Simulation summary

1. Sn2Ca6Ge (P-62m), (11-21) surface, a half layer of Sn termination above CaGe and, on the other side, a half layer of Sn termination above 2 Ca: r2SCAN average surface energy 0.80 J m⁻², azimuthally averaged mean surface stress (tensile > 0) 0.5 N/m
2. Ba2Pd4In3Sn (P-4m2), (100) surface, ending in BaPd2InSn over BaPd2In2 and, on the other side, ending in BaPd2In2 over BaPd2InSn: r2SCAN average surface energy 0.77 J m⁻², azimuthally averaged mean surface stress (tensile > 0) 0.7 N/m